First-principles data

According to PET-OMat-S (machine-learned potential), MgHf2In (P4/mmm) has an average volume per atom of 21.4 Å3/atom.
At the r²SCAN+D3(BJ)-ATM+SOC level, a (110) slab of Hf-Pd-Ag-Al compound HfPdAgAl (#216) (13.6 Å thin film) shows a near-Fermi-level density of states (DOS, window half-width ≈ 0.2 eV) of 0.517 states/eV per atom.
According to vdW-DF, a (100) slab of Co-Pd compound Co6Pd (#139) (5.1 Å thin film) has a magnetization M of 1.57 μB per atom.
According to SevenNet-0 (machine-learned potential), a (11-20) slab of Ca-Mg-Cu compound Ca2Mg2Cu (#166) (10.4 Å thin film) has a surface energy of 0.41 J/m^2.